Computed values

gaseous WF6(OH2)
functional: PBE0-D3(BJ)
W-F bond distance, center to ligand: 1.834 angstrom
W-O bond distance, center to ligand: 3.727 angstrom
IAO partial charge of the central W atom: 2.49 e
Bader charge of the central W atom: 3.57 e

gaseous WFCl5⁺, doublet, cation of: pentachlorofluorotungsten
functional: ωB97X-D3(BJ)
W–F separation: 1.834 angstrom
minimum W–Cl distance between central atom and ligand: 2.187 angstrom
longest W–Cl distance from the central atom to a ligand: 2.406 angstrom
minimum bond angle θ(Cl–W–Cl): 64 degrees
∠(Cl–W–Cl)_max: 157 degrees
smallest Cl–W–F bond angle: 84 degrees

silylation channel of the gas-phase WF6 + Si2Cl6 reaction leading to W(SiCl3)F5 + SiCl3F
functional: ωB97X-D3(BJ)
length of the first reactant's tungsten–fluorine bond undergoing reaction: 1.84 angstrom
W–F Mayer bond order in the first reactant (reacting bond): 1.09
Hirshfeld atomic charge on tungsten in reactant 1: 0.99 e
length of the Si-Si bond of the second reactant that undergoes reaction: 2.31 angstrom
Si–Si Mayer BO (reacting bond of reactant 2): 0.90
reaction-site Si charge in the second reactant from Hirshfeld population analysis: 0.24 e

gas-phase reaction WF6 + Si(O)(OSiH3)2 → W(OSiF(OSiH3)2)F5, second reactant: a molecular model of a silanone, which is an Si=O; surface modeled: silica
functional: ωB97X-D3(BJ)
tungsten–fluorine distance across the broken bond in the product: 4.41 angstrom
Mayer's bond order for the ruptured tungsten-fluorine bond in the reaction product: 0.00
new W–O bond length in the product: 1.83 angstrom
Mayer bond order (MBO) of the newly formed W–O bond in the product: 1.23
new Si–F bond length in the product: 1.58 angstrom
Mayer bond order (MBO) of the newly formed Si–F bond in the product: 1.23

gaseous WF2Cl⁻, triplet, anion of: chlorodifluorotungsten
functional: ωB97X-D3(BJ)
distance between the central W atom and a coordinating F atom: 1.900 angstrom
W–Cl separation: 2.308 angstrom
θ(Cl–W–F): 124 degrees
fluorine–tungsten–fluorine angle: 112 degrees

gaseous WF3(OH)3
functional: PBE0-D3(BJ)
W-F bond distance, center to ligand: 1.874 angstrom
W-O bond distance, center to ligand: 1.862 angstrom
IAO partial charge of the central W atom: 2.28 e
Bader charge of the central W atom: 3.40 e

TS of the ligand exchange WOF4(g) + Al(CH3)3(g) → WO(CH3)F3(g) + Al(CH3)2F(g), singlet path, step 2 of 2
functional: ωB97X-D3(BJ)
interatomic distance R(W-F) for the bond cleaved during the reaction: 2.41 angstrom
tungsten-fluorine bond order from Mayer analysis for the bond that the reaction breaks: 0.20
interatomic distance R(Al-C) for the bond cleaved during the reaction: 2.48 angstrom
aluminum-carbon bond order from Mayer analysis for the bond that the reaction breaks: 0.20
r(W–C) for the bond made in the reaction: 2.19 angstrom
W-C MBO (bond formed on reaction): 0.93

TS of the ligand exchange WOF4(g) + BH3(g) → WH(O)F3(g) + BH2F(g), singlet path, step 2 of 2
functional: ωB97X-D3(BJ)
interatomic distance R(W-F) for the bond cleaved during the reaction: 2.60 angstrom
tungsten-fluorine bond order from Mayer analysis for the bond that the reaction breaks: 0.09
interatomic distance R(B-H) for the bond cleaved during the reaction: 2.58 angstrom
boron-hydrogen bond order from Mayer analysis for the bond that the reaction breaks: 0.00
r(W–H) for the bond made in the reaction: 1.73 angstrom
W-H MBO (bond formed on reaction): 0.92

gas-phase TS for protolytic formation of WO(CH3O)F3 from WOF4 and CH3OH with release of HF, singlet path
functional: ωB97X-D3(BJ)
W-F distance (breaking bond): 2.21 angstrom
Mayer bond order of the scissile tungsten–fluorine bond: 0.39
H-O distance (breaking bond): 1.21 angstrom
Mayer bond order of the scissile hydrogen–oxygen bond: 0.47
interatomic distance R(W-O) of the incipient bond: 2.02 angstrom
forming-bond W-O Mayer BO: 0.73

gas-phase reaction WF6 + cyclo[OSiH2OSiH2] → W(OSiH2OSiH2F)F5, second reactant: a molecular model of a siloxane ring of two Si; surface modeled: silica
functional: ωB97X-D3(BJ)
tungsten–fluorine distance across the broken bond in the product: 5.88 angstrom
Mayer's bond order for the ruptured tungsten-fluorine bond in the reaction product: 0.00
new W–O bond length in the product: 1.83 angstrom
Mayer bond order (MBO) of the newly formed W–O bond in the product: 1.25
new Si–F bond length in the product: 1.60 angstrom
Mayer bond order (MBO) of the newly formed Si–F bond in the product: 1.11

the gas-phase silylation WF6 + SiH2Cl2 → W(SiHCl2)F5 + HF
functional: ωB97X-D3(BJ)
length of the first reactant's tungsten–fluorine bond undergoing reaction: 1.84 angstrom
W–F Mayer bond order in the first reactant (reacting bond): 1.09
Hirshfeld atomic charge on tungsten in reactant 1: 0.99 e
length of the reacting H–Si bond in the second reactant: 1.47 angstrom
H-Si Mayer BO (reacting bond, reactant 2): 0.94

the gas-phase insertion WOF4 + SiCl2 → WO(SiCl2F)F3
functional: ωB97X-D3(BJ)
length of the first reactant's tungsten–fluorine bond undergoing reaction: 1.85 angstrom
W–F Mayer bond order in the first reactant (reacting bond): 1.02
Hirshfeld atomic charge on tungsten in reactant 1: 1.01 e

silylation channel of the gas-phase WF6 + SiH4 reaction leading to W(SiH3)F5 + HF
functional: ωB97X-D3(BJ)
length of the first reactant's tungsten–fluorine bond undergoing reaction: 1.84 angstrom
W–F Mayer bond order in the first reactant (reacting bond): 1.09
Hirshfeld atomic charge on tungsten in reactant 1: 0.99 e
length of the reacting H–Si bond in the second reactant: 1.48 angstrom
H-Si Mayer BO (reacting bond, reactant 2): 0.96

the transition state of the gas-phase reaction WF6 + Si(OOH)(OSiH3)3 → W(OOSi(OSiH3)3)F5 + HF, singlet path; second reactant: a molecular model of a hydroperoxide; surface modeled: silica
functional: ωB97X-D3(BJ)
W-F distance (breaking bond): 2.24 angstrom
Mayer bond order of the scissile tungsten–fluorine bond: 0.42
H-O distance (breaking bond): 1.34 angstrom
Mayer bond order of the scissile hydrogen–oxygen bond: 0.29
interatomic distance R(W-O) of the incipient bond: 2.08 angstrom
forming-bond W-O Mayer BO: 0.69

silylation channel of the gas-phase WOF4 + Si2H6 reaction leading to WO(SiH3)F3 + SiH3F
functional: ωB97X-D3(BJ)
length of the first reactant's tungsten–fluorine bond undergoing reaction: 1.85 angstrom
W–F Mayer bond order in the first reactant (reacting bond): 1.02
Hirshfeld atomic charge on tungsten in reactant 1: 1.01 e
length of the Si-Si bond of the second reactant that undergoes reaction: 2.33 angstrom
Si–Si Mayer BO (reacting bond of reactant 2): 0.95
reaction-site Si charge in the second reactant from Hirshfeld population analysis: 0.2 e

gaseous WF4Cl2
functional: PBE0-D3(BJ)
W-F bond distance, center to ligand: 1.836 angstrom
W-Cl bond distance, center to ligand: 2.269 angstrom
IAO partial charge of the central W atom: 2.10 e
Bader charge of the central W atom: 3.26 e

the product complex of the gas-phase abstraction WF6 + CH3 → WF5 + CH3F, doublet
functional: ωB97X-D3(BJ)
interatomic distance R(W-F) for the bond cleaved during the reaction: 2.25 angstrom
tungsten-fluorine bond order from Mayer analysis for the bond that the reaction breaks: 0.24
r(C–F) for the bond made in the reaction: 1.44 angstrom
C-F MBO (bond formed on reaction): 0.73

transition state of the gas-phase abstraction reaction between WF6 and SiH3 to give WF5 and SiH3F, doublet path
functional: ωB97X-D3(BJ)
W-F distance (breaking bond): 1.85 angstrom
Mayer bond order of the scissile tungsten–fluorine bond: 1.03
interatomic distance R(Si-F) of the incipient bond: 2.97 angstrom
forming-bond Si-F Mayer BO: 0.00

TS of the WF5 + HF abstraction channel in the gas-phase reaction of H atoms with WF6, doublet path
functional: ωB97X-D3(BJ)
W-F distance (breaking bond): 1.91 angstrom
Mayer bond order of the scissile tungsten–fluorine bond: 0.82
interatomic distance R(H-F) of the incipient bond: 1.42 angstrom
forming-bond H-F Mayer BO: 0.18

ligand-transfer intermediate in the gas-phase reaction WOF4 + BH3 → WH(O)F3 + BH2F, singlet, with both the old and the new bonds
functional: ωB97X-V
interatomic distance R(W-F) for the bond cleaved during the reaction: 2.21 angstrom
tungsten-fluorine bond order from Mayer analysis for the bond that the reaction breaks: 0.28
interatomic distance R(B-H) for the bond cleaved during the reaction: 1.41 angstrom
boron-hydrogen bond order from Mayer analysis for the bond that the reaction breaks: 0.43
r(W–H) for the bond made in the reaction: 1.85 angstrom
W-H MBO (bond formed on reaction): 0.52

transition state for the gas-phase silylation reaction WF6 + SiH2Cl2 → W(SiHCl2)F5 + HF, singlet path
functional: ωB97X-D3(BJ)
W-F distance (breaking bond): 2.07 angstrom
Mayer bond order of the scissile tungsten–fluorine bond: 0.61
H-Si distance (breaking bond): 1.90 angstrom
Mayer bond order of the scissile hydrogen–silicon bond: 0.24
interatomic distance R(W-Si) of the incipient bond: 2.76 angstrom
forming-bond W-Si Mayer BO: 0.56

post-reaction complex in the gas-phase reaction of WF6 with Si(NH2)4 to give W(NH2)F5 and SiF(NH2)3, singlet; second reactant: a molecular model of an amino group; surface modeled: silicon nitride
functional: ωB97X-D3(BJ)
interatomic distance R(W-F) for the bond cleaved during the reaction: 5.12 angstrom
tungsten-fluorine bond order from Mayer analysis for the bond that the reaction breaks: 0.00
interatomic distance R(Si-N) for the bond cleaved during the reaction: 3.55 angstrom
silicon-nitrogen bond order from Mayer analysis for the bond that the reaction breaks: 0.00
r(W–N) for the bond made in the reaction: 1.90 angstrom
W-N MBO (bond formed on reaction): 1.45

gaseous WF4⁻, doublet, anion of: tungsten tetrafluoride
functional: ωB97X-D3(BJ)
distance between the central W atom and a coordinating F atom: 1.908 angstrom
minimum bond angle θ(F–W–F): 86 degrees
∠(F–W–F)_max: 180 degrees

vapor-phase ligand metathesis of WF6 with Zn(C2H5)2 giving W(C2H5)F5 and Zn(C2H5)F
functional: ωB97X-D3(BJ)
length of the first reactant's tungsten–fluorine bond undergoing reaction: 1.84 angstrom
W–F Mayer bond order in the first reactant (reacting bond): 1.09
Hirshfeld atomic charge on tungsten in reactant 1: 0.99 e
length of the reacting Zn–C bond in the second reactant: 1.96 angstrom
Zn-C Mayer BO (reacting bond, reactant 2): 0.97
Hirshfeld charge on Zn in the second reactant: 0.48 e

WF6·(CH3)3CNH2 adduct preceding gas-phase protolysis to W((CH3)3CNH)F5 and HF, singlet
functional: ωB97X-D3(BJ)
interatomic distance R(W-F) for the bond cleaved during the reaction: 1.88 angstrom
tungsten-fluorine bond order from Mayer analysis for the bond that the reaction breaks: 0.98
interatomic distance R(H-N) for the bond cleaved during the reaction: 1.02 angstrom
hydrogen-nitrogen bond order from Mayer analysis for the bond that the reaction breaks: 0.95
r(W–N) for the bond made in the reaction: 2.29 angstrom
W-N MBO (bond formed on reaction): 0.52

gas-phase reaction WF6 + Si(OCH3)(OSiH3)3 → W(CH3O)F5 + SiF(OSiH3)3, second reactant: a molecular model of a methoxy group; surface modeled: silica
functional: ωB97X-D3(BJ)
length of the first reactant's tungsten–fluorine bond undergoing reaction: 1.84 angstrom
W–F Mayer bond order in the first reactant (reacting bond): 1.09
Hirshfeld atomic charge on tungsten in reactant 1: 0.99 e
length of the reacting Si–O bond in the second reactant: 1.62 angstrom
Si-O Mayer BO (reacting bond, reactant 2): 1.24
reaction-site Si charge in the second reactant from Hirshfeld population analysis: 0.6 e

vapor-phase ligand metathesis of WOF4 with AlH3 giving WH(O)F3 and AlH2F
functional: ωB97X-D3(BJ)
length of the first reactant's tungsten–fluorine bond undergoing reaction: 1.85 angstrom
W–F Mayer bond order in the first reactant (reacting bond): 1.02
Hirshfeld atomic charge on tungsten in reactant 1: 1.01 e
length of the reacting Al–H bond in the second reactant: 1.59 angstrom
Al-H Mayer BO (reacting bond, reactant 2): 0.95
Hirshfeld charge on Al in the second reactant: 0.49 e

TS of the ligand exchange WOF4(g) + SiH2Cl2(g) → WOClF3(g) + SiH2ClF(g), singlet path
functional: ωB97X-D3(BJ)
W-F distance (breaking bond): 2.19 angstrom
Mayer bond order of the scissile tungsten–fluorine bond: 0.30
Si-Cl distance (breaking bond): 2.41 angstrom
Mayer bond order of the scissile silicon–chlorine bond: 0.56
interatomic distance R(W-Cl) of the incipient bond: 2.42 angstrom
forming-bond W-Cl Mayer BO: 0.69

gas-phase reaction WF6 + SiCl(OSiH3)3 → WClF5 + SiF(OSiH3)3, second reactant: a molecular model of a chloride; surface modeled: silica
functional: ωB97X-D3(BJ)
length of the first reactant's tungsten–fluorine bond undergoing reaction: 1.84 angstrom
W–F Mayer bond order in the first reactant (reacting bond): 1.09
Hirshfeld atomic charge on tungsten in reactant 1: 0.99 e
length of the reacting Si–Cl bond in the second reactant: 2.06 angstrom
Si-Cl Mayer BO (reacting bond, reactant 2): 1.12
reaction-site Si charge in the second reactant from Hirshfeld population analysis: 0.57 e

pre-reaction complex of the gas-phase ligand exchange WF6 + AlH(CH3)2 → WHF5 + Al(CH3)2F, singlet
functional: ωB97X-D3(BJ)
interatomic distance R(W-F) for the bond cleaved during the reaction: 1.88 angstrom
tungsten-fluorine bond order from Mayer analysis for the bond that the reaction breaks: 0.87
interatomic distance R(Al-H) for the bond cleaved during the reaction: 1.60 angstrom
aluminum-hydrogen bond order from Mayer analysis for the bond that the reaction breaks: 0.94
r(W–H) for the bond made in the reaction: 3.97 angstrom
W-H MBO (bond formed on reaction): 0.00

an intermediate of the gas-phase ligand exchange WF6 + BCl3 → WClF5 + BCl2F, singlet, with both the old and the new bonds
functional: ωB97X-D3(BJ)
interatomic distance R(W-F) for the bond cleaved during the reaction: 2.19 angstrom
tungsten-fluorine bond order from Mayer analysis for the bond that the reaction breaks: 0.37
interatomic distance R(B-Cl) for the bond cleaved during the reaction: 1.97 angstrom
boron-chlorine bond order from Mayer analysis for the bond that the reaction breaks: 0.76
r(W–Cl) for the bond made in the reaction: 2.53 angstrom
W-Cl MBO (bond formed on reaction): 0.64